DFT results

Calculations on a (001)-oriented surface of orthorhombic BaCrO4 in Cmcm, No. 63 (4.0 Å thick) with optB88-vdW yield an ionization potential of 6.53 eV.

Calculations on a (100)-oriented surface of tetragonal Rb4GaI5 in I4, No. 79 (11.2 Å thick) with SG4 yield an ionization potential of 4.83 eV.

With LDA, we obtain for a (11-20)-oriented surface of trigonal MgPbSnSe3 in P3m1, No. 156 (6.2 Å thick) an ionization potential of 4.83 eV.

Calculations on a (100)-oriented surface of tetragonal BaHAt in P4/nmm, No. 129 (9.4 Å thick) with mBEEF yield an ionization potential of 5.00 eV.

Calculations on a (10-10)-oriented surface of trigonal In2Ga4As3Sb3 in P31m, No. 157 (12.7 Å thick) with PBEsol yield an ionization potential of 4.66 eV.

With HISS, we obtain for a (11-20)-oriented surface of trigonal MgCdZn2Te4 in P3m1, No. 156 (11.0 Å thick) an ionization potential of 6.21 eV.

With LAK, we obtain for a (101)-oriented surface of tetragonal ordered Ge0.2Si0.8 in I4_1/amd, No. 141 (H-capped slab of thickness 11.5 Å) an ionization potential of 4.84 eV.

With r2SCAN, we obtain for the (010) surface of Pb5Se3Te2 in Immm (9.4 Å film) an ionization potential of 4.60 eV.